{"formula": "WCr2PtN", "sg": "P4/mmm", "xc": "HSE03", "magnetic moment [μ_B/atom]": 0.00}
{"formula": "NbCo4Pt", "sg": "No. 216", "case": "+3% biaxial strain in the (001) plane, other dimensions held", "xc": "HSE06 hybrid DFT", "magnetic moment [μ_B/atom]": 1.18}
{"formula": "HfNb3Co8Al4", "sg": "No. 221", "xc": "HSE06 hybrid DFT", "magnetic moment [μ_B/atom]": 0.44}
{"formula": "CoPt4", "sg": "No. 166", "case": "spins 120° spiral", "xc": "DFT-LDA", "magnetic moment [μ_B/atom]": 0.00}
{"formula": "Ca3Ir2O6", "sg": "R-3c", "case": "on the lattice of Ca3Co2O6", "xc": "HSE06 hybrid DFT", "magnetic moment [μ_B/atom]": 0.00}
{"formula": "MnFe5Pd2", "sg": "No. 47", "case": "+1% biaxial strain in the (001) plane", "xc": "r2SCAN meta-GGA", "magnetic moment [μ_B/atom]": 2.40}
{"formula": "Rb4MoS4", "sg": "P-43m", "case": "+3.6% shear strain between [110] and [001]", "xc": "r2SCAN meta-GGA", "magnetic moment [μ_B/atom]": 0.22}
{"formula": "Fe3GaCd2", "sg": "No. 123", "xc": "DFT (PBEsol)", "remark": "doubtful: the cells may differ in a second way, such as a distortion that only some of them made, so their differences needn't come from the stated change", "magnetic moment [μ_B/atom]": 1.12}
{"formula": "Mo15Co", "sg": "No. 221", "case": "+1.5% uniaxial strain along [111]", "xc": "DFT-LDA", "magnetic moment [μ_B/atom]": 0.09}
{"formula": "Sc2CrAg", "sg": "P4/mmm", "xc": "PBEsol+SOC", "magnetic moment [μ_B/atom]": 0.51}
{"formula": "V3Te4Se2", "sg": "No. 156", "xc": "r²SCAN+D3(BJ)", "magnetic moment [μ_B/atom]": 0.34}
{"formula": "Co2AgNi5", "sg": "No. 3", "case": "+1.5% biaxial strain in the (001) plane", "xc": "BLYP", "magnetic moment [μ_B/atom]": 0.79}
{"formula": "BaLaFeTaO6", "sg": "I-4", "xc": "DFT-LDA", "magnetic moment [μ_B/atom]": 0.40}
{"formula": "C14H24N2NiO15P4", "sg": "No. 15", "case": "at 2 GPa", "xc": "DFT-LDA", "magnetic moment [μ_B/atom]": 0.03}
{"formula": "FeO", "sg": "No. 194", "case": "spins up-up-down", "xc": "MS-PBEl", "magnetic moment [μ_B/atom]": 0.66}
{"formula": "V3SnO8", "sg": "No. 3", "case": "+1.5% biaxial strain in the (100) plane", "xc": "DFT (PBEsol)", "magnetic moment [μ_B/atom]": 0.25}